Simulation summary

DFT (PBEsol) predicts that polar Pca2₁ HfO<sub>2</sub> with cation-site fractions of 6.25% Y and 6.25% Ta (on a (001) polar-phase template at +2% epitaxial strain, in its own energetically favored orientation, one Hf<sub>28</sub>Y<sub>2</sub>Ta<sub>2</sub>O<sub>64</sub> quasirandom configuration) (remark: not checked against measurements) has a shortest edge of the pseudocubic cell of 4.969 Å, a middle edge of the pseudocubic cell of 5.130 Å and a longest edge of the pseudocubic cell of 5.340 Å.
DFT (PBEsol) predicts that Sn-doped Pbcn Hf<sub>0.5</sub>Zr<sub>0.5</sub>O<sub>2</sub> (6.25 cat.% Sn) (on a (111) polar-phase template at +2% epitaxial strain, in its own energetically favored orientation, one Hf<sub>15</sub>Zr<sub>15</sub>Sn<sub>2</sub>O<sub>64</sub> quasirandom configuration) (remark: not checked against measurements) has a shortest edge of the pseudocubic cell of 5.016 Å, a middle edge of the pseudocubic cell of 5.182 Å and a longest edge of the pseudocubic cell of 5.533 Å.
DFT (LDA) gives monoclinic (P21/c) ZrO<sub>2</sub> where Y occupies 3.12% of the cation sites and H occupies 1.56% of the anion sites (σ = 0, single SQS configuration, Zr<sub>31</sub>YO<sub>63</sub>H) (remark: not checked against measurements) a shortest edge of the pseudocubic cell of 5.096 Å, a middle edge of the pseudocubic cell of 5.181 Å and a longest edge of the pseudocubic cell of 5.251 Å.
DFT (r2SCAN) predicts that antipolar orthorhombic (Pbca) Hf0.5Zr0.5O2 with Sc on 12.5% of the cation sites and compensating vacancies on 3.12% of the O sites (clamped to the polar phase's (111) plane at 0% biaxial strain, in its own lowest orientation, one quasi-random Hf14Zr14Sc4O62 cell) (remark: not checked against measurements) has a shortest edge of the pseudocubic cell of 5.033 Å, a middle edge of the pseudocubic cell of 5.103 Å and a longest edge of the pseudocubic cell of 5.226 Å.
DFT (LDA) predicts that tetragonal (P42/nmc) Hf0.5Zr0.5O2 with Al on 6.25% of the cation sites and Ta on 6.25% of the cation sites (clamped to the polar phase's (001) plane at 0% biaxial strain, in its own lowest orientation, one quasi-random Hf14Zr14Al2Ta2O64 cell) (remark: not checked against measurements; the tetragonal cell is distorted, and is tetragonal only on average) has a shortest edge of the pseudocubic cell of 4.958 Å, a middle edge of the pseudocubic cell of 5.006 Å and a longest edge of the pseudocubic cell of 5.193 Å.
r²SCAN+rVV10 predicts that polar orthorhombic (Pca21) Hf0.5Zr0.5O2 with Ce on 12.5% of the cation sites (clamped to the polar phase's (111) plane at 0% biaxial strain, in its own lowest orientation, one quasi-random Hf14Zr14Ce4O64 cell) (remark: not checked against measurements) has a shortest edge of the pseudocubic cell of 5.099 Å, a middle edge of the pseudocubic cell of 5.129 Å and a longest edge of the pseudocubic cell of 5.283 Å.
hybrid DFT (HSE06) gives Mg-Nb co-doped m-HfO<sub>2</sub> (P21/c), 3.12 cat% Mg and 6.25 cat% Nb (σ = 0, single SQS configuration, Hf<sub>29</sub>Nb<sub>2</sub>MgO<sub>64</sub>) (remark: not checked against measurements) a shortest edge of the pseudocubic cell of 5.112 Å, a middle edge of the pseudocubic cell of 5.160 Å and a longest edge of the pseudocubic cell of 5.295 Å.
DFT (PBEsol) gives polar orthorhombic (Pca21) HfO<sub>2</sub> with Ce on 6.25% of the cation sites (on a (001) polar-phase template at +3% epitaxial strain, in its own energetically favored orientation, one Hf<sub>30</sub>Ce<sub>2</sub>O<sub>64</sub> quasirandom configuration) (remark: not checked against measurements) a shortest edge of the pseudocubic cell of 4.953 Å, a middle edge of the pseudocubic cell of 5.197 Å and a longest edge of the pseudocubic cell of 5.405 Å.
DFT (PBEsol) gives antipolar orthorhombic (Pbca) ZrO2 with uncompensated vacancies on 1.56% of the O sites (clamped to the polar phase's (001) plane at 0% biaxial strain, in its own lowest orientation, Zr32O63 cell) (remark: not checked against measurements) a shortest edge of the pseudocubic cell of 5.023 Å, a middle edge of the pseudocubic cell of 5.051 Å and a longest edge of the pseudocubic cell of 5.255 Å.
DFT (LDA) gives Ce-doped antipolar orthorhombic Pbca HfO<sub>2</sub> with 12.5% of the cation sites occupied by Ce (on a (111) polar-phase template at +2% epitaxial strain, in its own energetically favored orientation, one Hf<sub>28</sub>Ce<sub>4</sub>O<sub>64</sub> quasirandom configuration) (remark: not checked against measurements) a shortest edge of the pseudocubic cell of 5.068 Å, a middle edge of the pseudocubic cell of 5.096 Å and a longest edge of the pseudocubic cell of 5.252 Å.
DFT (r2SCAN) predicts that Mg+Ta co-substituted Hf<sub>0.5</sub>Zr<sub>0.5</sub>O<sub>2</sub> with the tetragonal P42/nmc structure (cation-site fractions: 3.12% Mg, 6.25% Ta) (σ = 0, single SQS configuration, Zr<sub>15</sub>Hf<sub>14</sub>Ta<sub>2</sub>MgO<sub>64</sub>) (remark: not checked against measurements; the tetragonal cell is distorted, and is tetragonal only on average) has a shortest edge of the pseudocubic cell of 5.076 Å, a middle edge of the pseudocubic cell of 5.077 Å and a longest edge of the pseudocubic cell of 5.216 Å.
DFT (LDA) gives antipolar orthorhombic (Pbca) ZrO2 with Ti on 12.5% of the cation sites (clamped to the polar phase's (001) plane at 0% biaxial strain, in its own lowest orientation, one quasi-random Zr28Ti4O64 cell) (remark: not checked against measurements) a shortest edge of the pseudocubic cell of 4.946 Å, a middle edge of the pseudocubic cell of 4.971 Å and a longest edge of the pseudocubic cell of 5.186 Å.
DFT (r2SCAN) gives Nd-substituted polar orthorhombic ZrO<sub>2</sub> with Nd on 6.25% of cation sites and 1.56% of the O sites vacant to compensate it (on a (111) polar-phase template at 0% epitaxial strain, in its own energetically favored orientation, one Zr<sub>30</sub>Nd<sub>2</sub>O<sub>63</sub> quasirandom configuration) (remark: not checked against measurements) a shortest edge of the pseudocubic cell of 5.098 Å, a middle edge of the pseudocubic cell of 5.142 Å and a longest edge of the pseudocubic cell of 5.306 Å.
r²SCAN+rVV10 gives Sc-V co-doped m-Hf<sub>0.5</sub>Zr<sub>0.5</sub>O<sub>2</sub> (P21/c), 9.38 cat% Sc and 9.38 cat% V (σ = 0, single SQS configuration, Hf<sub>13</sub>Zr<sub>13</sub>Sc<sub>3</sub>V<sub>3</sub>O<sub>64</sub>) (remark: not checked against measurements) a shortest edge of the pseudocubic cell of 5.086 Å, a middle edge of the pseudocubic cell of 5.130 Å and a longest edge of the pseudocubic cell of 5.321 Å.
DFT (r2SCAN) gives the tetragonal P42/nmc phase of Hf<sub>0.5</sub>Zr<sub>0.5</sub>O<sub>2</sub> with Sr on 3.12% of the cation sublattice, 1.56% of O sites vacant for charge compensation and a further 1.56% vacant without compensation (σ = 0, single SQS configuration, Zr<sub>16</sub>Hf<sub>15</sub>SrO<sub>62</sub>) (remark: not checked against measurements; the tetragonal cell is distorted, and is tetragonal only on average) a shortest edge of the pseudocubic cell of 5.105 Å, a middle edge of the pseudocubic cell of 5.108 Å and a longest edge of the pseudocubic cell of 5.182 Å.
hybrid DFT (HSE06) gives Sr+W co-substituted HfO<sub>2</sub> with the tetragonal P42/nmc structure (cation-site fractions: 6.25% Sr, 6.25% W) (σ = 0, single SQS configuration, Hf<sub>28</sub>Sr<sub>2</sub>W<sub>2</sub>O<sub>64</sub>) (remark: not checked against measurements; the tetragonal cell is distorted, and is tetragonal only on average) a shortest edge of the pseudocubic cell of 5.127 Å, a middle edge of the pseudocubic cell of 5.141 Å and a longest edge of the pseudocubic cell of 5.164 Å.
DFT (PBEsol) predicts that monoclinic (P21/c) Hf0.25Zr0.75O2 with La on 12.5% of the cation sites and compensating vacancies on 3.12% of the O sites (stress-free, one quasi-random Zr21Hf7La4O62 cell) (remark: not checked against measurements) has a shortest edge of the pseudocubic cell of 5.201 Å, a middle edge of the pseudocubic cell of 5.249 Å and a longest edge of the pseudocubic cell of 5.342 Å.
DFT (PBEsol) gives HfO<sub>2</sub> + 6.25 at.% Gd (cation basis), orthorhombic Pbca, antipolar, with 1.56% of O sites empty to balance the dopant charge (on a (001) polar-phase template at +1% epitaxial strain, in its own energetically favored orientation, one Hf<sub>30</sub>Gd<sub>2</sub>O<sub>63</sub> quasirandom configuration) (remark: not checked against measurements) a shortest edge of the pseudocubic cell of 4.993 Å, a middle edge of the pseudocubic cell of 5.086 Å and a longest edge of the pseudocubic cell of 5.299 Å.
r²SCAN+rVV10 predicts that HfO<sub>2</sub> + 6.25 at.% Lu (cation basis), orthorhombic Pbca, antipolar, with 1.56% of O sites empty to balance the dopant charge (on a (111) polar-phase template at +2% epitaxial strain, in its own energetically favored orientation, one Hf<sub>30</sub>Lu<sub>2</sub>O<sub>63</sub> quasirandom configuration) (remark: not checked against measurements) has a shortest edge of the pseudocubic cell of 5.053 Å, a middle edge of the pseudocubic cell of 5.113 Å and a longest edge of the pseudocubic cell of 5.265 Å.
DFT (r2SCAN) predicts that ZrO<sub>2</sub> + 12.5 at.% Gd (cation basis), orthorhombic Pbca, antipolar, with 3.12% of O sites empty to balance the dopant charge (on a (001) polar-phase template at -2% epitaxial strain, in its own energetically favored orientation, one Zr<sub>28</sub>Gd<sub>4</sub>O<sub>62</sub> quasirandom configuration) (remark: not checked against measurements) has a shortest edge of the pseudocubic cell of 5.019 Å, a middle edge of the pseudocubic cell of 5.203 Å and a longest edge of the pseudocubic cell of 5.321 Å.
r²SCAN+rVV10 predicts that antipolar orthorhombic Pbca Hf<sub>0.5</sub>Zr<sub>0.5</sub>O<sub>2</sub> with cation fractions of 6.25% barium and 12.5% tantalum (σ = 0, single SQS configuration, Hf<sub>13</sub>Zr<sub>13</sub>Ta<sub>4</sub>Ba<sub>2</sub>O<sub>64</sub>) (remark: not checked against measurements) has a shortest edge of the pseudocubic cell of 5.043 Å, a middle edge of the pseudocubic cell of 5.098 Å and a longest edge of the pseudocubic cell of 5.272 Å.
DFT (LDA) gives antipolar orthorhombic Pbca HfO<sub>2</sub> with cation fractions of 3.12% calcium and 6.25% niobium (σ = 0, single SQS configuration, Hf<sub>29</sub>Nb<sub>2</sub>CaO<sub>64</sub>) (remark: not checked against measurements) a shortest edge of the pseudocubic cell of 4.947 Å, a middle edge of the pseudocubic cell of 5.003 Å and a longest edge of the pseudocubic cell of 5.177 Å.